DFT results

When orthorhombic Th5SnO12 in No. 29 (wavelength: 248, thickness: 2000, diameter: 80, bias: 5, gap: HSE06, bands: semilocal) is calculated with AMSET (on r2SCAN's bands), the electron mobility in the photodiode is 66.9 cm²/(V s) and the μh (photodiode) is 6.8 cm²/(V s).

When cubic K3SbTe3 in No. 198 is calculated with DFT-HSE06, the computed Eg is 2.4 eV.

We ran DFT-r2SCAN on orthorhombic CuBe2BS4 in No. 26 and found that its E_form is -0.8 eV/atom.

When monoclinic Al3Te5 in No. 14 is calculated with DFT-r2SCAN, the computed Eg is 0.9 eV.

When hexagonal Mg3Al4C4S in No. 194 is calculated with DFT-r2SCAN, the bulk modulus K is 130 GPa.

We ran r2SCAN+rVV10, harmonic on tetragonal ThRhPd2 in No. 123 and found that its lowest zone-center optical phonon frequency from r2SCAN (imaginary modes shown as negative) is 71 cm-1, its highest zone-centre mode frequency from r²SCAN, neglecting LO–TO splitting is 167 cm-1, its r2SCAN frequency of the softest cell-doubling mode (imaginary shown as negative) is 43 cm-1, its frequency of the most unstable phonon mode from r2SCAN (negative, or 0 if all modes are stable) is 0 cm-1, its r²SCAN maximum phonon frequency ω_max is 181 cm-1 and its r2SCAN phonon frequency averaged over all modes is 118 cm-1.

When hexagonal Ga2Al7As9 in No. 185 is calculated with r2SCAN+rVV10, the bulk modulus K is 77 GPa.

When monoclinic ScS2 in No. 12 (temperature: 300) is calculated with DFT-r2SCAN, the r2SCAN-BTE phonon thermal conductivity at 300 K, maximised over all directions is 10.15 W/(m K), the Tr(κL)/3 of the isotopically pure material at 300 K (BTE, r2SCAN functional) is 7.85 W/(m K), the 4-phonon to total scattering rate ratio for heat-carrying modes (phonon BTE, r2SCAN, 300 K) is 9.3 %, the thermal-conductivity-weighted median phonon mean free path at 300 K from r2SCAN BTE calculations is 29.1 nm, the phononic thermal conductivity κph parallel to the crystallographic a axis at 300 K from the BTE at the r2SCAN level is 3.73 W/(m K) and the κph(300 K) parallel to b from the Peierls–Boltzmann equation at the r²SCAN level is 10.15 W/(m K).

We ran r2SCAN, with independent particles on cubic Hf2OsRh in No. 225 and found that its imaginary part of the film's refractive index at 193 nm is 2.38, its film RI at 193 nm is 2.06 and its thickness for OD 3 at 193 nm is 44 nm.

We ran DFT-r2SCAN on monoclinic ScSe2 in No. 12 (temperature: 300) and found that its lattice thermal conductivity along the c axis at 300 K (BTE, r2SCAN) is 6.74 W/(m K).

We ran Boltzmann equation in the hybrid HSE06 on monoclinic SiB4O8 in No. 5 (temperature: 300) and found that its average lattice thermal conductivity at 300 K from the Boltzmann transport equation (HSE06) is 62.05 W/(m K), its LTC in the most thermally resistive direction at 300 K from the phonon Boltzmann equation at the HSE06 level is 48.74 W/(m K), its ratio of κL along the most conductive direction to that along the least conductive at 300 K (Boltzmann transport, HSE06) is 1.67, its mean frequency-normalised phonon linewidth at 300 K from HSE06 Boltzmann transport is 0.40 % and its HSE06 BTE fraction of phonon thermal conductivity arising from intermode tunneling at 300 K is 0.28 %.

When the (001) surface of AgZn3 in Pmmn is calculated with DFT-r2SCAN, the specific surface energy is 0.8 J/m².

When trigonal Li3MgB6C6 in No. 149 is calculated with DFT-r2SCAN, the E_form is -0.3 eV/atom.

We ran DFT-r2SCAN on CsCaWReO8 in P2/c and found that its cell volume per atom is 16 Å³ per atom.

When Pu2C3-type lanthanum sesquicarbide is calculated with DFT-r2SCAN, the width of the energy window where the principal components of Re ε differ in sign is 0.00 eV, the C* is 20, the color coordinate L* is 68, the a* value is -8, the color coordinate b* is 18 and the lowest plasma energy ħω_p over all polarisations is 1.40 eV.

We ran DFT-r2SCAN on Cu3Sn2Sb in P63/mmc and found that its ρ(300 K) for 8 nm × 8 nm wire from r2SCAN is 20.4 μΩ·cm.

We ran DFT-r2SCAN on the (111) face of tetragonal Fe3Co4Ni8Ga in No. 139 and found that its E_vac − EF is 4.9 eV.

We ran DFT-r2SCAN on the (130) face of orthorhombic LaSiSb in No. 63 and found that its E_vac − EF is 3.6 eV.

We ran DFT-r2SCAN on the (100) surface of Ba3CdTi4O12 in Im-3m and found that its specific surface energy is 1.0 J/m².

When schafarzikite-type MgSb2O4 (temperature: 900, bands: hse06, carriers: holes, doping: 19) is calculated with strained cells' levels (r2SCAN, without spin-orbit coupling), the hole deformation potential is 1.1 eV.

When LuVO3 in Pnma is calculated with r2SCAN+U, the modulus of rigidity is 95 GPa and the E is 248 GPa.

When monoclinic CsScSnS4 in No. 12 is calculated with HSEsol, the εs is 11.

When cubic LiTaRe4 in No. 216 is calculated with DFT-r2SCAN, the magnetic moment per atom is 0.0 μB per atom.

When tetragonal B5CN4 in No. 82 is calculated with DFT-PBEsol, the cell volume per atom is 6 Å³ per atom.

We ran DFT-r2SCAN on tetragonal Li2Rh in No. 140 and found that its computed Eg is 0.0 eV.

When rhombohedral Pa2CBi in No. 166 is calculated with DFT-r2SCAN, the cell volume per atom is 22 Å³ per atom.

We ran an independent-particle absorption spectrum (r2SCAN, shifted to G0W0's gap) on Hf3O3N2 in R-3m and found that its computed blueshift of the optical absorption onset from the electronic band gap is 0.31 eV, its refractive-index anisotropy at 589 nm is 0.072 and its index of refraction at 589 nm is 2.48.

When AsP in P3m1 is calculated with r2SCAN+D4, the cell volume per atom is 24 Å³ per atom.

We ran r2SCAN+rVV10 on the (210) face of cubic (BF3)(PF3) in No. 198 (different surface termination) and found that its specific surface energy is 0.1 J/m².

We ran DFT-r2SCAN on orthorhombic Sc2NbB5 in No. 63 (spin-orbit: if heavy) and found that its minimum over directions of the phonon-limited resistivity ρ at 300 K (r2SCAN, with SOC correction if any) is 10.04 μΩ·cm, its resistivity anisotropy ρ_max/ρ_min (r2SCAN, with any spin-orbit correction) is 3.71, its phonon-limited electrical resistivity at 77 K from the Ziman formula is 0.65 μΩ·cm, its r2SCAN phonon-limited temperature coefficient of resistivity α at 300 K with any correction for spin-orbit coupling is 0.530 % per K, its r2SCAN Drude scattering time τ of electrons at 300 K, including any SOC correction is 17.2 fs and its ωp (r2SCAN + SOC correction, if any) is 4.14 eV.

When hexagonal BaAl12O19 in No. 186 is calculated with DFT-r2SCAN, the theoretical density is 4.24 g/cm3, the E_hull (compound itself excluded from the hull) is 11 meV atom⁻¹ and the E_coh per atom is 6.41 eV/atom. Experimentally, BaAl12O19 (P63/mmc) has a density of 3.64 g/cm³ (293 K).

We ran DFT-r2SCAN on the (100) face of orthorhombic SrLaRu2O6 in No. 31 and found that its specific surface energy is 1.4 J/m².